* lanthanum niobate (space group Cmc2$_{1}$): DFT (r2SCAN) formation energy per atom -3.39 eV/atom